According to GFN1-xTB (tight binding), alpha-Ti has a ΔE vs. BCC of -132.4 meV/atom. At the TPSS level, fcc Ta (remark: doubtful: it includes the strain energy of another functional's geometry) shows a ΔE vs. BCC of 248.1 meV/atom.